First-principles data

| formula | case | functional | remark | Eth (thermochemical, 0 K) [eV] |
|---|---|---|---|---|
| gas-phase dissociative electron attachment e⁻ + StBu → (CH3)2CS⁻ + CH3 | parent molecule: tert-butanethiyl radical | B2GP-PLYP-D3(BJ)//ωB97X-D3(BJ) | not checked against measurements | 1.08 |
| gas-phase dissociative ionization e⁻ + SiH2(SiMe3) → SiH2 + SiMe3⁺ + 2 e⁻ | - | PBE0-D3(BJ)//ωB97X-D3(BJ) | not checked against measurements | 8.95 |
| gas-phase dissociative ionization e⁻ + ScCl2(NHMe) → ScCl2 + NHMe⁺ (rearranged) + 2 e⁻ | - | B2GP-PLYP-D3(BJ)//ωB97X-D3(BJ) | not checked against measurements | 10.25 |
| gas-phase dissociative ionization e⁻ + Si(OMe)4 → Si(OMe)3 + OCH3⁺ (rearranged) + 2 e⁻ | - | r2SCAN-D4//ωB97X-D3(BJ) | not checked against measurements | 12.40 |
| EI fragmentation CoCl + e⁻ → Cl⁺ + Co + 2e⁻ in the gas phase | - | CCSD(T)//ωB97X-D3(BJ) | not checked against measurements; spin-contaminated | 16.85 |
| gas-phase dissociative ionization e⁻ + Ti(tBu)Cl3 → Ti(tBu)Cl2⁺ + Cl + 2 e⁻ | - | ωB97M-V//ωB97X-D3(BJ) | not checked against measurements | 11.36 |
| the gas-phase dissociative ionization e⁻ + Ti(SH)3 → Ti(SH)2⁺ + SH + 2 e⁻ | - | CCSD(T)//ωB97X-D3(BJ) | not checked against measurements | 10.99 |
| the gas-phase dissociative ionization e⁻ + n-C3F7I → C2F5⁺ + CF2I + 2 e⁻ | parent molecule: heptafluoro-1-iodopropane | B2GP-PLYP-D3(BJ)//ωB97X-D3(BJ) | this method's mean absolute error is over its lab check's limit | 12.86 |